Calculated properties

Task: estimate the HSEsol result for the (110) surface of HgPb2Br4 (space group No. 12) (4.2 Å film).
Answer: ionization potential (IP) 6.87 eV

Q: What does revTPSS give for the (100) surface of Li3ClI2 (space group No. 44) (8.6 Å film)?
A: The ionization potential (IP) is 6.63 eV.

Task: estimate the DFT (PBEsol) result for the (001) surface of PbF3 (space group Fm-3m) (4.5 Å film).
Answer: ionization potential (IP) 8.26 eV

Task: estimate the DFT (PBEsol) result for a (10-10)-oriented film of Be3N2 (about 7 Å thick, with Zn for the outermost Be).
Answer: ionization potential (IP) 4.41 eV

Task: estimate the DFT (PBEsol) result for the (010) surface of Cu2HgGeSTe3 (space group No. 8) (8.5 Å film).
Answer: ionization potential (IP) 4.86 eV

Q: What does hybrid DFT (HSE06) give for the (110) surface of Tl2Se5 (space group No. 12) (12.3 Å film)?
A: The ionization potential (IP) is 4.52 eV.

Task: estimate the hybrid DFT (HSE06) result for the neutral v_Na defect in a sheet of Na2PdCl6 (36-atom cell) (remark: doubtful).
Answer: ionization potential (IP) 8.46 eV

Q: What does DFT (r2SCAN) give for the (100) surface of MgZn4Se5 (space group I-4) (4.5 Å film)?
A: The ionization potential (IP) is 6.18 eV.

Q: What does DFT (r2SCAN) give for a (001)-oriented film of NiGaO3 (about 9 Å thick ({0001} on the underlying hexagonal axes), with Al for the outermost Ga)?
A: The ionization potential (IP) is 5.98 eV.

Q: What does DFT (r2SCAN) give for the (100) surface of Na2TlPO4 (space group No. 121) (8.4 Å film)?
A: The ionization potential (IP) is 5.90 eV.

Task: estimate the hybrid DFT (HSE06) result for a 2D sheet of HfZrS2Se2 (remark: doubtful).
Answer: ionization potential (IP) 6.40 eV

Q: What does DFT (PBEsol) give for the (100) surface of KNa2VO4 (space group No. 121) (8.6 Å film)?
A: The ionization potential (IP) is 6.16 eV.

Q: What does sX-LDA give for the (001) surface of TlO4Br (space group No. 62) (3.8 Å film)?
A: The ionization potential (IP) is 8.70 eV.

Q: What does HSE12 give for a (001)-oriented film of CaPtH4 (about 10 Å thick (on the ordered crystal's own axes), with F for the outermost H)?
A: The ionization potential (IP) is 5.60 eV.

Task: estimate the hybrid DFT (HSE06) result for the (100) surface of CuIn2AsS2 (space group No. 119) (4.1 Å film).
Answer: ionization potential (IP) 5.67 eV

Task: estimate the DFT (PBEsol) result for the (10-11) surface of Y2Se3 (space group No. 167) (8.8 Å film).
Answer: ionization potential (IP) 6.36 eV

Task: estimate the MGGAC result for a sheet of WO2Cl2 (space group Cc) (1 layer).
Answer: ionization potential (IP) 8.78 eV

Task: estimate the hybrid DFT (HSE06) result for the (11-20) surface of Sr2AsCl (space group No. 166) (11.1 Å film).
Answer: ionization potential (IP) 3.75 eV

Q: What does TASK give for the (100) surface of CdAs2 (space group No. 14) (9.6 Å film)?
A: The ionization potential (IP) is 4.21 eV.

Q: What does SG4 give for the (100) surface of α-V2O5 (8.8 Å film)?
A: The ionization potential (IP) is 7.06 eV.

Task: estimate the DFT (r2SCAN) result for the (100) surface of MgCd2S2Se (space group No. 44) (10.4 Å film).
Answer: ionization potential (IP) 6.30 eV

Task: estimate the DFT (PBEsol) result for the (110) surface of CaC4O4 (space group No. 141) (9.7 Å film).
Answer: ionization potential (IP) 6.82 eV

Q: What does PBEsol+SOC give for the (10-10) surface of CsBr (space group No. 194) (12.9 Å film)?
A: The ionization potential (IP) is 4.69 eV.
In the lab, CsBr (Pm-3m) shows an ionisation energy of 7.29 eV (photoelectric threshold).

Task: estimate the r²SCAN+rVV10 result for a 2D sheet of Pt2SSe2Te (space group No. 4) (4 layers) (remark: doubtful).
Answer: ionization potential (IP) 5.82 eV